First-principles data

Sc3P2Te (Immm) by r2SCAN → ΔE_f -1.57 eV per atom
CaBi2Se4 (R-3m), temperature: 900, bands: hse06, carriers: electrons, doping: 19 by AMSET without the carriers' screening of phonons (r2SCAN's bands fitted to HSE06's, without spin-orbit coupling) → n-type carrier mobility at 900 K computed with AMSET 26 cm2/V·s, second-best-axis μ_n at 900 K computed with AMSET 37 cm2/V·s, POP share of the total electron scattering rate at 900 K (pure crystal) 96 %, polar optical phonon scattering rate of electrons in the pure crystal at 900 K 223.7 per ps, μ_e (n = 10¹⁹ cm⁻³, 900 K, AMSET) 24 cm2/V·s, electron conductivity σ_n at 900 K (10¹⁹ electrons/cm³, AMSET) 38 S/cm
gadolinium titanate pyrochlore by r2SCAN → average volume per atom 12.0 A^3/atom
NdS2 (neodymium disulfide) (P2_1/c) by r2SCAN+rVV10 → ΔE_f -2.08 eV per atom [lab value: NdS2 (phase not stated): formation enthalpy -138.8 kcal/mol (298 K)]